DFT results

According to GGA-PBEsol, tetragonal Ti<sub>2</sub>HfAs (P4<sub>2</sub>/n) has an energy of formation of -0.66 eV per atom.
According to HSE, CaSnN2 (#33) has an energy of formation of -0.42 eV per atom.
At the r2SCAN+rVV10 level, NdGaTe2 (Cmcm) shows an energy of formation of -1.16 eV per atom.
According to r²SCAN, tetragonal Zr<sub>2</sub>GeAs<sub>3</sub> (P-4m2) has an energy of formation of -0.89 eV per atom.